Calculated properties

formula	system	method	remark	result
substrate-free HfO2 film 5 cation layers thick, cut parallel to the (111) plane of the monoclinic P21/c crystal	p(2×1) cell, clean slab	one-shot HSE06 on r2SCAN+rVV10 orbitals and geometries	not checked against measurements; the k-mesh can miss a band edge	electron affinity (from the bulk band edge, mean of both faces) 2.34 eV
polar o-phase (Pca21) ZrO2 (001) film with 6 layers of metal ions and vacuum on both sides	polar c axis, F⁻ adsorption on the positive face and F-for-O substitution on the negative face, 1 of each per 27 Å² surface cell	r2SCAN+rVV10	not checked against measurements; the k-mesh can miss a band edge	electron affinity (from the bulk band edge, polarization's positive face) 2.22 eV; electron affinity (from the bulk band edge, polarization's negative face) 3.29 eV
polar o-phase (Pca21) Hf0.5Zr0.5O2 (111) film with 5 layers of metal ions and vacuum on both sides	polar axis c, Hf and Zr in alternate planes, at +1.5% biaxial strain, with 1 × (OH⁻ added on the positive face and H⁺ added on the negative face) per 47 Å² cell	one-shot HSE06 on r2SCAN+rVV10 orbitals and geometries	not checked against measurements; sensitive to the arrangement of H; the k-mesh can miss a band edge	electron affinity (from the bulk band edge, polarization's positive face) 2.00 eV; electron affinity (from the bulk band edge, polarization's negative face) 1.31 eV